First-principles data

We ran r2SCAN meta-GGA on the (100) monoclinic NiW2P3 surface in No. 12 (6.1 Å thick film) and found that its surface energy is 2.42 J m-2.